HfTaCS (P-6m2); r2SCAN; mean atomic volume 14 Å³ per atom